First-principles data

optPBE-vdW run on Al5PtPd2 (#139) finished: softest optical mode frequency at q = 0 (negative if unstable) = 48.52 1/cm
AFQMC run on AsSeI (#12) finished: cohesive energy (E_coh) = 2.488 eV/atom
LDA run on FeIr3Ni2 (#65), in the FeCo3Ni2 lattice finished: magnetic moment = 0.33 Bohr magnetons per atom
r²SCAN+rVV10 run on Ni2CoAl4 (#166) finished: volume = 14.3 Å³/atom
r2SCAN run on Sn3Ge12Pb (#156), +0.5% uniaxial strain parallel to [11-20] finished: a-axis length = 4.186 angstrom, unit-cell parameter c = 27.53 angstrom, volumetric mass density = 5.683 g/cm3, average nearest-neighbor distance = 2.527 angstrom, smallest first-neighbour distance of lead = 2.651 angstrom, longest Pb bond length in the first coordination shell = 2.703 angstrom
r2SCAN run on CdAs2 (#98), (100) in-plane biaxial strain of -1.6% finished: energy relative to the unstrained structure = 2.398 meV atom⁻¹, average in-plane stress (tensile positive) = -0.875 GPa
rev-vdW-DF2 run on ZnAl4P4S (#160) finished: effective mass of electrons = 0.36 mₑ
GW (G0W0 from PBEsol) run on Pb2ZrO4 (#139), pressurized to 12 GPa finished: calculated min. direct gap = 2.433 eV
r2SCAN run on TaCoNi2 (#38) finished: volume = 11.9 Å³/atom
SevenNet-l3i5 (machine-learned potential) run on Hf4Zn2Cd5 (#10) finished: Voigt–Reuss–Hill shear modulus = 26.36 GPa, polycrystalline Young's modulus (Hill) = 71.73 GPa, VRH Poisson's ratio = 0.361, longitudinal sound speed in the polycrystalline material = 3.404 km/s, v_t (polycrystal) = 1.589 km/s, Debye temperature from elastic constants = 195.1 K
HSE12 run on TiPt2Al (#123), in the TiCu2Al lattice finished: average DOS within approximately ±0.2 eV of the Fermi level = 0.476 states/eV per atom, avg. Fermi velocity v_F = 4.814 10⁵ m/s
DD-r²SCANH run on Ba2AlNbO6 (#225), (111) in-plane biaxial strain of +2% finished: calculated bandgap energy = 5.08 eV
HSE06 run on Sr2CN2H2 (#164) finished: a-axis length = 4.055 angstrom, unit-cell parameter c = 8.356 angstrom, volumetric mass density = 3.031 g/cm3, average nearest-neighbor distance = 1.956 angstrom
PBEsol run on ordered Sr2Si0.5Ge0.5O4 (#65) finished: heat of formation = -2.77 eV/atom
r2SCAN run on Ge7Si4C3 (R3m), +2.4% biaxial strain in the (0001) plane, other dimensions held finished: average DOS within approximately ±0.4 eV of the Fermi level = 0.064 states/eV per atom, energy relative to the unstrained structure = 13.86 meV atom⁻¹, average in-plane stress (tensile positive) = 5.211 GPa
HSE06+D3 run on C4O2Se4 (P21/c) (remark: doubtful) finished: directional harmonic mean hole mass ⟨1/m_h*⟩⁻¹ = 3.597 mₑ